First-principles data

Q: What does r2SCAN+rVV10 give for 6L WSe2 with layer sequence AbA–BcB–CaC–BcB–CaC–BcB (bottom to top) (atomic planes listed from the bottom, A/B/C for anions and a/b/c for cations)?
A: The interlayer distance between the facing atomic planes of layers 1 and 2 from the bottom is 3.276 Å, the interlayer distance between the facing atomic planes of layers 2 and 3 from the bottom is 3.265 Å, the interlayer distance between the facing atomic planes of layers 3 and 4 from the bottom is 3.266 Å, the interlayer distance between the facing atomic planes of layers 4 and 5 from the bottom is 3.266 Å and the interlayer distance between the facing atomic planes of layers 5 and 6 from the bottom is 3.274 Å.